Y$_6$GaSn$_2$ in No. 189 by HSE06 (remark: doubtful: it includes the strain energy of another functional's geometry) -> ΔE$_f$ -0.7 eV atom⁻¹
Ni$_2$InGa$_2$ in No. 164 by mBEEF (remark: doubtful: it includes the strain energy of another functional's geometry) -> ΔE$_f$ -0.3 eV atom⁻¹
Zr4C3O in Cmmm by BEEF-vdW -> ΔE$_f$ -1.4 eV atom⁻¹
Ga$_2$Te$_5$ (digallium pentatelluride) in No. 87 by PBEsol+D3(BJ) -> ΔE$_f$ -0.2 eV atom⁻¹
Sc$_2$SbBi in No. 57 by PBEsol -> ΔE$_f$ -0.9 eV atom⁻¹
BaPdO$_3$ in No. 12 by PBEsol -> ΔE$_f$ -1.6 eV atom⁻¹
TaW$_3$Mo$_8$ in No. 71 by PET-MAD-S 1.6 (machine-learned potential) -> ΔE$_f$ -0.1 eV atom⁻¹
Ga$_3$NPSb in No. 8 by HSE06 (remark: doubtful: it includes the strain energy of another functional's geometry) -> ΔE$_f$ -0.2 eV atom⁻¹
BaAl4O7 in P63/m by MACE-MPA-0 (machine-learned potential) -> ΔE$_f$ -3.2 eV atom⁻¹
GaAl$_3$P$_2$As$_2$ in No. 38 by PBEsol -> ΔE$_f$ -0.5 eV atom⁻¹
Co2Zr3Ge4 in C2/m by PBEsol -> ΔE$_f$ -0.7 eV atom⁻¹
Li$_2$TlCl$_3$ in No. 71 by LDA (remark: doubtful: it includes the strain energy of another functional's geometry) -> ΔE$_f$ -1.6 eV atom⁻¹
SrScCuTe$_3$ in No. 63 by r2SCAN -> ΔE$_f$ -1.3 eV atom⁻¹
Mg9Si5 in P63/m by MS-PBEl (remark: doubtful: it includes the strain energy of another functional's geometry) -> ΔE$_f$ -0.1 eV atom⁻¹
alpha-copper indium diselenide by MS1 (remark: doubtful: it includes the strain energy of another functional's geometry) -> ΔE$_f$ -0.4 eV atom⁻¹ [experiment: formation enthalpy = -200 kJ/mol]
Cs4SnPb3Br12 in I4/m by TPSS (remark: doubtful: it includes the strain energy of another functional's geometry) -> ΔE$_f$ -1.4 eV atom⁻¹
TiMo$_4$ in No. 166 by rev-vdW-DF2 (remark: doubtful: it includes the strain energy of another functional's geometry) -> ΔE$_f$ -0.1 eV atom⁻¹
PdPt$_4$Ag$_3$ in No. 38 by r2SCAN -> ΔE$_f$ 0.0 eV atom⁻¹
SnSiS3 in R3c by HSE06 (remark: doubtful: it includes the strain energy of another functional's geometry) -> ΔE$_f$ -0.4 eV atom⁻¹
YSc5N6 in P2/m by PBEsol -> ΔE$_f$ -2.0 eV atom⁻¹
NiCu2Sn4 in C2/m by BEEF-vdW (remark: doubtful: it includes the strain energy of another functional's geometry) -> ΔE$_f$ 0.0 eV atom⁻¹
ScRhCoIn in No. 216 by LDA (remark: doubtful: it includes the strain energy of another functional's geometry) -> ΔE$_f$ -0.6 eV atom⁻¹
Na$_2$Li$_2$CaBi$_2$ in No. 166 by AM05 (remark: doubtful: it includes the strain energy of another functional's geometry) -> ΔE$_f$ -0.6 eV atom⁻¹
LaPdSiGe in No. 38 by r2SCAN -> ΔE$_f$ -0.9 eV atom⁻¹
MnNi$_3$Ga in No. 15 by HSE06 (remark: doubtful: it includes the strain energy of another functional's geometry) -> ΔE$_f$ -0.3 eV atom⁻¹
SnSiGe2 in Imm2 by SevenNet-0 (machine-learned potential) -> ΔE$_f$ 0.1 eV atom⁻¹
BeHgS$_2$ in No. 160 by PBEsol -> ΔE$_f$ -0.5 eV atom⁻¹
K$_2$LiRhH$_6$ in No. 225 by LDA -> ΔE$_f$ -0.5 eV atom⁻¹
Te$_6$As$_7$P in No. 6 by HSE06+D3(BJ) (remark: doubtful: it includes the strain energy of another functional's geometry) -> ΔE$_f$ 0.1 eV atom⁻¹
Ni$_9$GeSb$_2$ in No. 123 by PET-OMat-S (machine-learned potential) -> ΔE$_f$ -0.2 eV atom⁻¹
RePtFe$_2$ in No. 12 by PBEsol (remark: not the ground state) -> ΔE$_f$ 0.0 eV atom⁻¹
Y$_3$Ag$_2$In in No. 123 by SevenNet-l3i5 (machine-learned potential) -> ΔE$_f$ -0.4 eV atom⁻¹